Formula; System; Method; Remark; Result
NH₂/NH-terminated β-Si₃N₄(0001) (6.0 and 6.0 nm⁻², respectively); "etch step (*N)2SiF2 + HF(g) + HF(g) → (*N)SiF3 + *NH + HF(g) (HF breaking the Si-N back bond, with a second HF as the proton's relay; once the site has reacted with 1 HF; the site also has a dative bond to *NH2), 1.50 nm² cell"; ωB97M-V//r2SCAN+rVV10; "not checked against measurements; a better way to the gas may need less"; energy of the desorbed gaseous product relative to its adsorbed state 0.51 eV
chlorinated alpha-Al₂O₃(0001), terminal Cl at 5.1 per nm² and bridging OH at 5.1 per nm²; reaction O-H* + ZrCl4 → O-ZrCl3* + HCl (first ligand exchange), 1.37 nm² cell; rev-vdW-DF2//r2SCAN+rVV10; "not checked against measurements; includes a rearrangement after desorption"; energy change on desorption of the product molecule (adsorbed → gas) -0.29 eV
(100) LiF; ligand transfer F* + Si(CH3)4 → CH3* + SiF(CH3)3, which hands CH3 to a top Li atom (originally bonded to 5 F), 1.18 nm² cell; r2SCAN+rVV10; "not checked against measurements; includes a rearrangement after desorption"; energy of the desorbed gaseous product relative to its adsorbed state -0.68 eV
bromine-passivated Ge(100)-2×1 surface with one bromine atom on each dimer atom; "etch step (*Ge)2GeBr2 → the surface without it + GeBr2(g) (GeBr2 leaving; once the site has reacted with 1 Br2), 1.28 nm² cell"; RPBE//r2SCAN+rVV10; "r2SCAN+rVV10 missed its lab check on desorption; includes the strain of a crowded layer; one ligand starts as a bridge to another atom; other bonds change too"; energy required to desorb the volatile reaction product -0.23 eV
OH-terminated SiO₂(101) (α-cristobalite, single silanols, 4.9 OH nm⁻²); etch step (*NH)Si(CH3)3 + H2O(g) → *NH2 + Si(CH3)3(OH)(g) (H2O breaking the last Si-N back bond), 1.63 nm² cell; HSE06-D3(BJ)//r2SCAN+rVV10; "not checked against measurements; a better way to the gas may need less"; energy required to desorb the volatile reaction product 0.68 eV
GaAs(110) whose top Ga and As atoms carry one OH and one H respectively; etch step *Ga + *AsH + HF(g) + NH3(g) → *Ga-F + *AsH-H + NH3(g) (HF splitting its H-F bond over Ga and AsH, with NH3 as the proton's relay), 1.35 nm² cell; HSE06-D3(BJ)//r2SCAN+rVV10; "not checked against measurements; a better way to the gas may need less; other bonds change too; the surface is metastable, as it has a lower form"; energy of the desorbed gaseous product relative to its adsorbed state 0.76 eV
H-terminated InN(0001̄); "reaction In(CH3)3(g) + H* → In(CH3)2* + CH4(g) (exchange with a surface group; the molecule's C atom bonds to the surface group's H atom, and the rest of the molecule stays on the surface) at a surface N atom, H on three top atoms in four, 1.30 nm² cell"; ωB97M-V//r2SCAN+rVV10; "not checked against measurements; includes a rearrangement after desorption"; energy needed to release the adsorbed product into the gas phase -0.24 eV
GaN (0001) face bearing H₂O on one in four first-layer Ga atoms and OH on all the others; etch step *Ga + *OH + HBr(g) → *Ga-Br + H2O(g) (HBr turning OH into H2O), 1.05 nm² cell; ωB97M-V//r2SCAN+rVV10; "not checked against measurements; a better way to the gas may need less; other bonds change too; the polar slab has an unscreened field; the surface is metastable, as it has a lower form"; energy of the desorbed gaseous product relative to its adsorbed state 0.10 eV
adsorbate-free rutile GeO₂(110); "etch step *OH + *OH → *O + H2O(g) (H2O forming from OH and a neighbouring OH; once the site has reacted with 2 HCl), 1.07 nm² cell"; rev-vdW-DF2//r2SCAN+rVV10; "not checked against measurements; a better way to the gas may need less; sensitive to the slab's thickness"; energy required to desorb the volatile reaction product 1.67 eV
(011̄2) InF₃; ligand transfer F* + CCl4 → Cl* + CFCl3, which hands Cl to a top In atom (originally bonded to 6 F), 1.17 nm² cell; RPBE//r2SCAN+rVV10; "not checked against measurements; includes a rearrangement after desorption"; energy of the desorbed gaseous product relative to its adsorbed state -0.76 eV
hydroxylated (110) face of rutile SnO₂ with 4.7 terminal OH and 4.7 bridging OH per nm²; reaction O-H* + TiCl4 → O-TiCl3* + HCl (first ligand exchange), 1.29 nm² cell; r2SCAN+rVV10; "not checked against measurements; includes a rearrangement after desorption; sensitive to the slab's thickness"; energy needed to release the adsorbed product into the gas phase 0.01 eV
Ti(0001) with 3.4 Br/nm² on the terrace; etch step *TiBr3 + *Br → TiBr4(g) (the Ti is an adatom, and takes Br from the terrace), 1.19 nm² cell; r2SCAN+rVV10; "not checked against measurements; r2SCAN+rVV10's magnetism here may be an artefact"; energy of the desorbed gaseous product relative to its adsorbed state 5.82 eV
RuAl(110) with 4.0 F per nm² on its terrace; etch step *RuF2 + *F → RuF3(g) (the Ru is an adatom, and takes F from the terrace), 1.00 nm² cell; r2SCAN+rVV10; "not checked against measurements; a structure isn't fully relaxed; its electronic state is in doubt; r2SCAN+rVV10's magnetism here may be an artefact; the open-shell product is less sure"; energy of the desorbed gaseous product relative to its adsorbed state 4.49 eV
amorphous form of AlOF; ligand transfer F* + B(CH3)3 → CH3* + BF(CH3)2, which hands CH3 to a top Al atom (originally bonded to 4 F and 2 O), 1.39 nm² cell; ωB97M-V//r2SCAN+rVV10; "not checked against measurements; includes a rearrangement after desorption; one site of one small amorphous model; the starting site has a lower form"; energy of the desorbed gaseous product relative to its adsorbed state -0.19 eV
α-AlF₃(011̄2), five-coordinated site; ligand transfer F* + SiHCl(CH3)2 → H* + SiFCl(CH3)2, which hands H to a top Al atom (originally bonded to 5 F), 1.92 nm² cell; r2SCAN+rVV10; "not checked against measurements; includes a rearrangement after desorption"; energy of the desorbed gaseous product relative to its adsorbed state 0.00 eV
Ni(111) with 4.8 Br/nm² on the terrace; etch step *NiBr + *Br → NiBr2(g) (the Ni is an adatom, and takes Br from the terrace), 0.83 nm² cell; r2SCAN+rVV10; "not checked against measurements; the open-shell product is less sure"; energy of the desorbed gaseous product relative to its adsorbed state 3.19 eV
bixbyite-structure Y₂O₃(111) after fluorination, 9.3 F·nm⁻²; etch step *YF3 + *O + HF(g) + H2O(g) → *YF3-F + *O-H + H2O(g) (HF splitting its H-F bond over YF3 and O, with H2O as the proton's relay), 1.94 nm² cell; r2SCAN+rVV10; "not checked against measurements; a better way to the gas may need less; the surface has many forms, and lower ones may exist"; energy required to desorb the volatile reaction product 0.88 eV
(100) surface of δ-ZnCl₂; ligand transfer Cl* + Sn(acac)2 → acac* + SnCl(acac), which hands acac to a top Zn atom (originally bonded to 4 Cl), 1.82 nm² cell; r2SCAN+rVV10; "not checked against measurements; includes a rearrangement after desorption; the product has a lower form"; energy of the desorbed gaseous product relative to its adsorbed state -0.10 eV